DFT results

Crystal, Symmetry, Theory, Magnetization M [Bohr magnetons per atom]
ScPd₂Zn, I4/mmm, r2SCAN, 0.00
Zr₄Ga₃Ge, Pmm2, r2SCAN, 0.00